| crystal | space group | theory | remark | net moment [μB/atom] |
|---|---|---|---|---|
| Ta3Mn2 | P4/mmm | DFT-r2SCAN | - | 0.00 |
| Mg2RhAs | F-43m | DFT-r2SCAN | - | 0.00 |
| Sc8MoSi7O28 | Cm | r²SCAN0 | the magnetic order is undecided | 0.05 |
| ReP4 | No. 2 | DFT-r2SCAN | - | 0.00 |
| BaCaZnP2 | No. 36 | r²SCAN+rVV10 | - | 0.00 |
| ordered In2Sn0.125Ge0.875Te4 | No. 82 | HSEsol | - | 0.00 |
| K2(N3)Br | P4/mbm | DFT-HSE06 | - | 0.00 |
| CaSmAlO4 | No. 107 | DFT-r2SCAN | 4f moments left out | 0.00 |
| Mg32Rh31PbSi32 | Cm | DFT-r2SCAN | - | 0.00 |
| MnAs2O6 | No. 162 | r²SCAN+rVV10 | - | 0.00 |
| LiCuIrO4 | Imma | DFT-r2SCAN | - | 0.14 |
| Al4Si2O8(OH)F3 | Pc | DFT-r2SCAN | - | 0.00 |